DFT results

Within r2SCAN+rVV10, NbW3Se4Te4 (space group Pm) (+3% shear strain between [010] and [100]) (remark: doubtful) is found to have a density of states within about 0.4 eV of the Fermi level of 0.297 states/eV per atom. Within rVV10, ordered Mo0.5W0.5Te2 (space group C2/m) (remark: doubtful) is found to have a hole mass (harmonic mean over directions) of 1.446 m_e. Within PBE+D4, MgAl (space group Fd-3m) (remark: doubtful: it includes the strain energy of another functional's geometry) is found to have an energy relative to the R-3m order of -1.568 meV/atom. ordered Sn0.5Si0.5S2 (space group C2) was studied in DFT-LDA, where its formation energy equals -0.47 eV per atom. Within vdW-DF, Ru2Ni (space group P4/nmm) is found to have a density of states within about 0.2 eV of the Fermi level of 1.293 states/eV per atom. Within rigid-ion Morse (force field), CoZnO2 (space group P3m1) is found to have a lowest optical phonon at the zone centre (negative if imaginary) of 55.12 cm⁻¹. Li2WCo3O8 (space group Cc) was studied in PBE+U, where its net magnetic moment equals 0.00 μB per atom. Within DFT (PBEsol), Bi2RuFeO6 (space group R3) (remark: doubtful) is found to have a volume of 12.1 Å³ per atom. Within DFT (PBEsol), LiBaAs (space group P-6m2) is found to have a lowest optical phonon at the zone centre (negative if imaginary) of 78.59 cm⁻¹. Zr3N (space group R-3c) was studied in PBE+rVV10L, where its calculated band gap equals 0.00 eV. Within DFT (PBE), ZrCr3N4 (space group Cmmm) (at 6 GPa) is found to have a lattice constant a of 5.943 Å, a lattice constant b of 8.484 Å, a lattice constant c of 3.052 Å, a density of 6.545 g/cm³, a mean distance to the nearest neighbour of 2.085 Å and a shortest distance from N to its first shell of neighbours of 2.037 Å. Within PBE+D3(BJ), α-LiAlO2 (space group R-3m) is found to have a calculated smallest direct gap of 6.615 eV. L12 AuCu3 (space group Pm-3m) was studied in DFT (PBEsol), where its lowest optical phonon at the zone centre (negative if imaginary) equals 126.6 cm⁻¹. Within DFT (PBEsol), Cd3ZnTe4 (space group P-43m) is found to have a density of 5.822 g/cm³, a mean distance to the nearest neighbour of 2.708 Å, a lattice constant a of 6.386 Å and a mean distance from the Te site to its 4 nearest neighbours of 2.767 Å. Cd4SSe2Te (space group Pmm2) (-2% uniaxial strain along [010]) was studied in optB88-vdW, where its volume equals 30.0 Å³ per atom. Within rVV10, mackinawite (iron(II) sulfide) (remark: without LO-TO splitting) is found to have a highest zone-center phonon frequency of 390 cm⁻¹.